Simulation summary

compound	space group	system	method	result
Ba2SrTi3O9	P4mm, tetragonal	+2.4% biaxial strain in the (001) plane	PBEsol	lattice constant a 4.031 Å; lattice constant c 11.70 Å; crystallographic density Dx 5.676 g cm⁻³; mean NN distance 2.121 Å; shortest O–neighbor distance in the first coordination shell 1.861 Å; longest center-to-vertex distance in the O coordination polyhedron 2.017 Å
2H-Si0.5Ge0.5	-	-	PET-MAD-S 1.6 (machine-learned potential)	cell volume per atom 21 Å3/atom